tetragonal bismuth oxychloride (001)/tetragonal Ba₃TiS₅(001) heterojunction by r2SCAN+rVV10 with HSE06 band edges => valence band discontinuity ΔE_v (positive if higher in BiOCl) -2.05 eV, conduction band discontinuity ΔE_c (positive if higher in BiOCl) -0.890 eV
trigonal silica(101̄0)/tetragonal zinc fluoride (101) heterojunction by r2SCAN+rVV10 with HSE06 band edges => valence band discontinuity ΔE_v (positive if higher in SiO₂) 0.537 eV, conduction band discontinuity ΔE_c (positive if higher in SiO₂) 2.25 eV
cubic calcium oxide (100)/orthorhombic calcium orthostannate (010) heterojunction, lattice match 2 by r2SCAN+rVV10 with HSE06 band edges => valence band discontinuity ΔE_v (positive if higher in CaO) 0.420 eV, conduction band discontinuity ΔE_c (positive if higher in CaO) 1.26 eV
P63mc CdS(11-20) on R-3 SbI3(0001) by r2SCAN+rVV10 with HSE06 band edges => valence band discontinuity ΔE_v (positive if higher in CdS) -0.253 eV, conduction band discontinuity ΔE_c (positive if higher in CdS) -0.251 eV
rhombohedral lanthanum aluminate (101̄4)/rhombohedral strontium cyanamide (011̄2) heterojunction by r2SCAN+rVV10 with HSE06 band edges => valence band discontinuity ΔE_v (positive if higher in LaAlO₃) -1.22 eV, conduction band discontinuity ΔE_c (positive if higher in LaAlO₃) -0.388 eV
monoclinic barium bismuthate (101̄)/cubic zinc gallate (110) heterojunction by r2SCAN+rVV10 with HSE06 band edges => valence band discontinuity ΔE_v (positive if higher in BaBiO₃) 2.07 eV, conduction band discontinuity ΔE_c (positive if higher in BaBiO₃) -1.76 eV
Fm-3m NaCl(100) on F-43m ZnTe(100) by r2SCAN+rVV10 with HSE06 band edges => valence band discontinuity ΔE_v (positive if higher in NaCl) -3.78 eV, conduction band discontinuity ΔE_c (positive if higher in NaCl) 0.867 eV
cubic calcium selenide (100)/orthorhombic silicon diselenide (110) heterojunction, lattice match 2 by r2SCAN+rVV10 with HSE06 band edges => valence band discontinuity ΔE_v (positive if higher in CaSe) 1.68 eV, conduction band discontinuity ΔE_c (positive if higher in CaSe) 1.87 eV
tetragonal InGaSb₂(100) [zincblende (110)]/monoclinic yttrium orthosilicate (201̄) heterojunction by r2SCAN+rVV10 with HSE06 band edges => valence band discontinuity ΔE_v (positive if higher in InGaSb₂) 3.74 eV, conduction band discontinuity ΔE_c (positive if higher in InGaSb₂) -2.71 eV
Fm-3m SrF2(111) on P-3m1 CaMg2Sb2(0001), fit 2 by r2SCAN+rVV10 with HSE06 band edges => valence band discontinuity ΔE_v (positive if higher in SrF₂) -6.70 eV, conduction band discontinuity ΔE_c (positive if higher in SrF₂) 1.20 eV
Fm-3m NaCl(100) on P-421m BaTe3(001) by r2SCAN+rVV10 with HSE06 band edges => valence band discontinuity ΔE_v (positive if higher in NaCl) -1.50 eV, conduction band discontinuity ΔE_c (positive if higher in NaCl) 3.80 eV
monoclinic yttrium niobate (010)/cubic carbon(110) heterojunction by r2SCAN+rVV10 with HSE06 band edges => valence band discontinuity ΔE_v (positive if higher in YNbO₄) -2.42 eV, conduction band discontinuity ΔE_c (positive if higher in YNbO₄) -2.54 eV
cubic strontium oxide (100)/monoclinic indium germanate (010) heterojunction by r2SCAN+rVV10 with HSE06 band edges => valence band discontinuity ΔE_v (positive if higher in SrO) 1.91 eV, conduction band discontinuity ΔE_c (positive if higher in SrO) 2.81 eV
orthorhombic lanthanum lutetium oxide (001)/hexagonal CaTa₄O₁₁(101̄2) heterojunction by r2SCAN+rVV10 with HSE06 band edges => valence band discontinuity ΔE_v (positive if higher in LaLuO₃) 0.294 eV, conduction band discontinuity ΔE_c (positive if higher in LaLuO₃) 1.90 eV
trigonal magnesium iodide (0001)/cubic germanium telluride (100) heterojunction, lattice match 2 by r2SCAN+rVV10 with HSE06 band edges => valence band discontinuity ΔE_v (positive if higher in MgI₂) -2.55 eV, conduction band discontinuity ΔE_c (positive if higher in MgI₂) 1.31 eV
cubic magnesium oxide (100)/rhombohedral KHoS₂(101̄4) heterojunction by r2SCAN+rVV10 with HSE06 band edges (remark: 4f levels left out) => valence band discontinuity ΔE_v (positive if higher in MgO) -0.582 eV, conduction band discontinuity ΔE_c (positive if higher in MgO) 2.93 eV